Calculated properties

ordered Ge0.25Si0.75 in No. 115, F incorporated on the Ge sublattice, ordered alloy by DD-RSH-CAM (remark: this method missed its lab check) -> charge-state transition level (0/1+) under the CBM 0.59 eV
hydroxylated m-HfO2(-111) (2.3 terminal OH and 2.3 μ-OH per nm²), band of the O-H stretch of OH bonded to Hf (one mode per cell) at the reacting site before the step O-H* + GaEt3 → O-GaEt2* + C2H6, in-plane cell area of 1.3 nm² by PBEsol (remark: not checked against measurements) -> infrared intensity I_⊥ (per cell, field perpendicular to the surface plane) 10 km/mol
an extra Sc atom in fluorosilicate glass (SiOF) with 7% F, charge 0, mean over cells' lowest sites by r²SCAN (remark: not checked against measurements; the glass is a bond-switching model) -> solution energy referenced to bulk Sc 0.84 eV, formation energy with μ_Sc set to the energy of an isolated Sc atom -3.17 eV
oxidation of the Si-Sn bond in the SiGeSn cluster model SiH3-SnH3 by aqueous peracetic acid, extra explicit H2O: 3, etchant: 1 mol/L, reaction type: multistep oxidation by B3LYP-D4/C-PCM (remark: this method missed its lab check) -> ΔG(lower → upper point) at T = 25 °C using the barrier-determining pair from ωB97M-V 101.5 kJ mol⁻¹
reactant complex of the gas-phase insertion Ti(CH3)2Cp2 + SiCl2 → Ti(SiCl2CH3)(CH3)Cp2, spin multiplicity 1 by r²SCAN-D4//ωB97X-D3(BJ) (remark: not checked against measurements) -> H(298 K) − ΣH(free reactants, 298 K) -48.2 kJ mol⁻¹
Ag(111) clean surface, reaction ZnEt2 → ZnEt* + Et* (dissociative adsorption), A = 1.15 nm² per surface cell by r²SCAN+rVV10 -> TS bond length of the Zn–C bond that is cleaved 3.16 angstrom, lower bound on the imaginary mode frequency at the first-order saddle point 23 cm^-1
decomposition of adsorbed Ir(acac)3 to adsorbed Ir(acac)2 and adsorbed acetylacetonate on the iridium (211) surface precovered with 2.2 boron atoms per square nanometer, 1.82 nm² cell, acac: acetylacetonate by r²SCAN+rVV10//rev-vdW-DF2 (remark: the same calculation in rev-vdW-DF2 missed its lab check on clean surfaces' barriers; DFT didn't follow the whole path; the clean surface's value is doubtful) -> ΔE_a,app (covered − clean), with gas-phase reference states -0.18 eV
HfSiO4 in I41/amd, Ti on Hf's site next to interstitial H, charge 0, spin 1/2, about C1 symmetry, nucleus: O with 1 Si at 1.61 Å, 1 Ti at 2.03 Å and 1 Hf at 2.20 Å, 2.03 Å from the atom with the most spin by DD-PBE0 on HSE06 geometries -> Fermi contact hyperfine coupling a_iso of ¹⁷O 5.55 MHz, ¹⁷O dipolar hyperfine coupling T (A∥ = a_iso + 2T) -2.61 MHz, ¹⁷O nuclear quadrupole coupling e²Qq/h 3.15 MHz, net unpaired spin inside the atomic Voronoi polyhedron 0.022 electrons
originally bare monoclinic ZrO2(-111) on which O has been replaced by 2 F at 0.8 per nm², recoil ejection of F from the surface, outward normal impulse on the fluorine atom, bound to the surface via 2 zirconium neighbors and recessed 0.18 Å from the highest atom, 1.33 nm² simulation cell at 0 K by r²SCAN molecular dynamics (remark: not checked against measurements) -> estimated final outward KE of ejected F following a recoil of 8.645 eV 0.52 eV, estimated final outward KE of ejected F following a recoil of 10.39 eV 2.33 eV
reaction Mo(NH3)Cp2* → MoCp2* + NH3* on Mo/N-terminated β-Mo2N(001) by r²SCAN+rVV10//rev-vdW-DF2 (remark: the same calculation in rev-vdW-DF2 missed its lab check; an adsorbate's ring lies on the surface, and has nearly left its metal; the barrier may be far too high, as the path may not begin at the reactant's lowest pose) -> activation energy (E_a) relative to the adsorbed reactant state 0.63 eV
the product complex of the gas-phase ligand exchange Ta(CH3O)2(CH3)3 + Al(CH3)3 → Ta(CH3O)(CH3)4 + Al(CH3O)(CH3)2, singlet by ωB97X-D3(BJ) -> d(Ta–O) for the bond broken by the reaction 2.14 angstrom, Mayer bond order (MBO) of the Ta–O bond cleaved during the reaction 0.51, d(Al–C) for the bond broken by the reaction 3.57 angstrom, Mayer bond order (MBO) of the Al–C bond cleaved during the reaction 0.00, separation of the tantalum and carbon atoms between which the reaction forms a bond 2.18 angstrom, Mayer bond order for the tantalum–carbon bond established in the course of the reaction 1.17
InP in F-43m, interstitial Ni at the P core of the 30° Shockley partial, Burgers vector 1/6⟨112⟩, line along ⟨110⟩, glide plane (111), core structure: glide set, with its core atoms paired along the line, one defect per 16.7 Å of line by r²SCAN (remark: this method missed its lab check in Si; includes the potential of a charged line, which depends on the cell) -> segregation energy to the dislocation with E_F at VBM + 0.49 eV, sign chosen so that positive means attraction 0.82 eV, segregation energy to the dislocation with E_F at VBM + 0.99 eV, sign chosen so that positive means attraction 1.11 eV
acidic Si–O hydrolysis (cluster: Si(OH)3-OSi(OSiH3)3, model for: SiO2, etchant: aq. H3O⁺), 3 additional explicit water molecules, 1 M etchant, associative mechanism by ωB97M-V/C-PCM//B3LYP-D4 (remark: this method missed its lab check; probably too high, as the hydronium must stay beside the bond) -> G_rel of the reactant complex (RC) at 25 °C, with the infinitely separated reactants set to zero 34.2 kJ mol⁻¹, ΔG_TS1 referenced to the separate reactants (Si–O bond making and H transfer, T = 25 °C) 83.7 kJ mol⁻¹, Gibbs free energy change for forming the intermediate adduct from the separated reactants at 25 °C 80.8 kJ mol⁻¹, ΔG(TS2, Si–O cleavage + H transfer) vs. separated reactants at 25 °C 89.2 kJ mol⁻¹, free energy of the product complex with respect to the isolated reactants at 25 °C 62.9 kJ mol⁻¹
(001)-oriented polar orthorhombic Hf0.5Zr0.5O2 (space group Pca2_1) between short-circuited (110)-oriented molybdenum electrodes, film 8 cation planes thick, ordered alloying, bcc Mo at the film's in-plane lattice constant, sharp monodomain, cubic fluorite reference for P, Al monolayer substituting the top electrode's film-side first plane, polarization pointing from the top interface toward the bottom by TASK on r²SCAN+rVV10 geometries (remark: not checked against measurements; an electrode reconstructed) -> through-thickness electric field in the film (positive along P, negative against it) 1.1 MV/cm
clean CoSi2(111) surface with Si–Co–Si trilayer termination, Cl atom (in Cl3Nb; bonded to Nb, and to Si of the surface; one of 2 alike) of reacted NbCl5 (split into Cl3Nb (on Co and Si) and 2 × Cl (on Si)), areal coverage of 0.91 per square nanometer by r²SCAN ΔSCF on r²SCAN+rVV10 geometries (remark: not checked against measurements; other products may be lower) -> ΔE_B(Cl 2p3/2) + Φ(adsorbate-free surface), relative to the average over 5 Cl bonded to Nb in gaseous NbCl5 -2.05 eV, initial-state part of the Cl 2p3/2 shift (relative to Cl bonded to Nb in gaseous NbCl5, a mean over 5 such atoms, after adding the adsorbate-free surface's work function) 0.23 eV, final-state (screening) part of the Cl 2p3/2 shift (relative to Cl bonded to Nb in gaseous NbCl5, a mean over 5 such atoms, after adding the adsorbate-free surface's work function) -2.28 eV
Si3H8(ads) → SiH3SiH2SiH2(ads) + H(ads) on TaSi2(10-12) (Si termination, Si precoverage 11.8 nm⁻²), in-plane cell area 1.53 nm² by harmonic transition-state theory on r²SCAN+rVV10//rev-vdW-DF2 (remark: the same calculation in rev-vdW-DF2 missed its lab check on clean surfaces' barriers) -> log₁₀ of the forward rate constant k_f (s⁻¹) at 200 °C 7.7, log₁₀ of the forward rate constant k_f (s⁻¹) at 300 °C 8.4, log₁₀ of the forward rate constant k_f (s⁻¹) at 400 °C 8.9, 300 °C reverse rate constant per site at unit coverages, log10(k/s⁻¹) -3.3, log₁₀ of the surface reaction probability per collision from the gas phase at 300 °C -3.2
diamond cubic elemental silicon in No. 227, substitutional Ge atom neighboring a substitutional Te atom, charge +1, spin 1/2, about C3v symmetry, nucleus: Si with 4 Si at 2.35 to 2.36 Å, 10.06 Å from the atom with the most spin, mean of 3 alike by PBEsol on HSE06 geometries (remark: probably depends on the cell's size; sensitive to the k-mesh) -> net unpaired spin inside the atomic Voronoi polyhedron 0.005 electrons
dissociation of adsorbed SiH2(CH3)2 into adsorbed SiH(CH3)2 and H on Co(0001) by harmonic transition-state theory on optB88-vdW//rev-vdW-DF2 (remark: the same calculation in rev-vdW-DF2 missed its lab check on barriers; it probably has a faster way to split; no saddle was found on the path; further bonds break past the saddle) -> log₁₀ of the forward rate constant k_f (s⁻¹) at 200 °C 13.0, log₁₀ of the forward rate constant k_f (s⁻¹) at 300 °C 13.1, log₁₀ of the forward rate constant k_f (s⁻¹) at 400 °C 13.1, 300 °C reverse rate constant per site at unit coverages, log10(k/s⁻¹) 1.2, log₁₀ of the surface reaction probability per collision from the gas phase at 300 °C 0.0
β-Si3N4(0001) with 6.0 NH2 and 6.0 NH per nm², band of the rock of NH2 bonded to Si (3 modes per cell) at the reacting site before the step N-H* + Si(nPr)(OMe)3 → N-Si(nPr)(OMe)2* + MeOH, 1.5 nm² cell by rev-vdW-DF2 (remark: not checked against measurements) -> infrared intensity I_⊥ (per cell, field perpendicular to the surface plane) 3.6 km/mol
Al(CH3CH(CH2)CH3)2(CH3O) adsorbed on Al-terminated D023-ZrAl3(110) by RPBE//rev-vdW-DF2 (remark: the same calculation in rev-vdW-DF2 missed its lab check; some starts fell apart, so it may be short-lived) -> binding energy to the surface (negative if bound) -0.64 eV, ΔE_form (ref. Al(s), CH4(g), H2O(g), H2(g)) 6.39 eV
aqueous cleavage of the Si-O bond of SiF-O at a corner of the prism Si6O9, on the edge between its two triangles, whose other corners bear H (a cluster model of SiO2) by water (helped by H3PO4), 3 additional explicit water molecules, 1 M etchant, associative mechanism by ωB97M-V/SMD//B3LYP-D4 (remark: this method missed its lab check) -> gas-phase ΔE_el part of the activation Gibbs energy at 25 °C -34.9 kJ mol⁻¹, continuum solvation contribution to the Gibbs energy of activation at 25 °C 54.0 kJ mol⁻¹, zero-point energy contribution to the Gibbs free energy of activation at 25 °C -6.9 kJ mol⁻¹, ΔH‡_thermal (25 °C, excl. ZPE) -0.8 kJ mol⁻¹, entropic barrier −TΔS‡ at 25 °C 60.2 kJ mol⁻¹
cyclo-CH(SiCl)CHCHCHCH adsorbed on the Si/Ti-terminated Ti5Si3(0001) surface by rev-vdW-DF2 (remark: the program warned about an electronic state; some starts fell apart, so it may be short-lived) -> Si-C bond length of the adsorbed species 1.94 angstrom, maximum C-C bond length within the adsorbate 1.56 angstrom
α-cristobalite SiO2(101) slab bearing 4.9 single silanols (≡Si-OH) per square nanometer of surface, band of the Si-O stretch of OH bonded to Si (mixed with the motion of the slab's own bonds; the lower in wavenumber of 2 such; one mode per cell) at the reacting site before the step Al-O-H* + Hf(NMe2)4 → Al-O-Hf(NMe2)3* + HNMe2 (earlier: AlMe3 monomer binds at O-H and loses Me as CH4, then H2O replaces the grafted group's Me with OH, releasing CH4 (twice)), in-plane cell area of 1.6 nm² by rev-vdW-DF2 -> d_avg of the bonds involved in the stretching mode 1.650 angstrom
bare W(110), surface W atom (bonded to 10 W, and to Zn of the adsorbate; level with the adsorbate-free surface's top heavy atom; one of 4 alike) beside the adsorbed product of the step ZnEt* → Zn* + Et* (earlier: ZnEt2 dissociates at its bond to Et), coverage 0.88 per nm² by r²SCAN ΔSCF on r²SCAN+rVV10 geometries (remark: its lab check passed, but had no case like this; the product may have lower forms) -> BE(W 4f7/2) relative to the Fermi edge with single-line experimental calibration 31.00 eV, W 4f7/2 relative binding energy (substrate line set to zero) -0.39 eV, W 4f7/2 XPS shift due to initial-state effects, measured from the substrate's own peak -0.28 eV, core-hole screening contribution to the W 4f7/2 BE shift relative to the substrate signal -0.11 eV
amorphous oxide of In and Zn in the atomic ratio 1:1, O atom (bonded to 2 In and 2 Zn; 3.18 Å from the defect) at interstitial H (charge -1; as H on metal; nearest metals In at 1.9 Å, In at 2.0 Å, In at 2.6 Å, In at 3.2 Å and In at 3.5 Å) by HSE06 on r²SCAN geometries (remark: such values missed their lab check; a learned potential made the glass; usually not the lowest form at this charge; the sign means little, as η is near 1) -> ¹⁷O NMR quadrupolar coupling parameter C_Q 3.59 MHz
Ta(CH3)3Cl2 + HCOOH → Ta(HCOO)(CH3)3Cl + HCl (gas-phase protonolysis) by transition-state theory with Eckart tunneling on r²SCAN-D4//ωB97X-D3(BJ) (remark: the same calculation in ωB97M-V missed its lab check on rates) -> log10 of the bimolecular rate constant in cm³/(molecule·s) at 100 °C (high-pressure limit) -14.6, log10 of the bimolecular rate constant in cm³/(molecule·s) at 200 °C (high-pressure limit) -14.6, log10 of the bimolecular rate constant in cm³/(molecule·s) at 300 °C (high-pressure limit) -14.6, log10 of the bimolecular rate constant in cm³/(molecule·s) at 400 °C (high-pressure limit) -14.6
gaseous Mo(MeCp)(NO), name: (methylcyclopentadienyl)(nitrosyl)molybdenum by G0W0@ωB97X-D3(BJ)//ωB97X-D3(BJ) (remark: not checked against measurements; a ground state's spin is unsure) -> BE of occupied level 1 (levels counted from the highest, degeneracies grouped) 6.5 eV, BE of occupied level 2 (levels counted from the highest, degeneracies grouped) 7.3 eV, BE of occupied level 3 (levels counted from the highest, degeneracies grouped) 7.6 eV, BE of occupied level 4 (levels counted from the highest, degeneracies grouped) 7.7 eV, BE of occupied level 5 (levels counted from the highest, degeneracies grouped) 7.9 eV, BE of occupied level 6 (levels counted from the highest, degeneracies grouped) 9.2 eV
pristine MgO(100), C atom (bonded to H, 2 C and Co; one of 5 alike) of intact adsorbed CoCp(CO)2, areal coverage of 0.71 per square nanometer by r²SCAN on r²SCAN+rVV10 geometries (remark: less sure, as electrons probably drifted into a level that the hole pulls down) -> Bader charge on C in the core-hole state, including the charge of the hole -1.21 e, ΔN_Bader of the adsorbate (core-hole state minus ground state, overestimates charge transfer) 0.12
O-site F in amorphous Ga-Zn mixed oxide ([Ga]:[Zn] = 1:1), on a threefold-coordinated O site with Ga (1.84, 1.89 Å) and Zn (1.91 Å) neighbors in the pristine host by HISS (remark: a learned potential made the glass; not checked against measurements; one site in one model; one of its charges may have a lower form; includes a lasting rearrangement of the glass) -> charge-state transition level (1−/1+) under the CBM 0.16 eV
HF2⁻/NH4⁺ etching of the Si-H bond of the SiH(GeH3)2-H cluster (model for SiGe) in water, extra explicit H2O: 3, etchant: 1 mol/L, preassociated, mechanism: associative by LC-ωPBE-D3(BJ)/SMD//B3LYP-D4 (remark: this method missed its lab check) -> G_rel of the reactant complex (RC) at 25 °C, with the infinitely separated reactants set to zero 22.6 kJ mol⁻¹, Gibbs free energy of the first transition state (Si-F bond formation and 2 H transfers) relative to the separated reactants at 25 °C 76.2 kJ mol⁻¹, Gibbs free energy change for forming the intermediate adduct from the separated reactants at 25 °C 68.9 kJ mol⁻¹, Gibbs energy change from the separated reactants to transition state 2 (Si–H bond scission accompanied by hydrogen transfer) at 25 °C 85.5 kJ mol⁻¹, free energy of the product complex with respect to the isolated reactants at 25 °C -35.8 kJ mol⁻¹
a free-standing (010) film of 6 cation layers cut from polar orthorhombic (Pca21) ZrO2, polar axis c, 2×1 cell, bare, doped with 1 Si for Zr per 54 Å² cell, dopants in the second cation layer by r²SCAN on r²SCAN+rVV10 geometries (remark: the same calculation in r2SCAN+rVV10 missed its lab check) -> E_seg (vs. middle of the slab, negative = favorable) -0.043 eV per Si
adsorbed CF3CCHC(CF3)O → adsorbed CF3CCHC(CF2)O + adsorbed F on θ-CuAl2(101) with Al/Cu termination by rev-vdW-DF2 (remark: not checked against measurements) -> reaction energy relative to isolated adsorbed species, without coadsorbate interactions -1.30 eV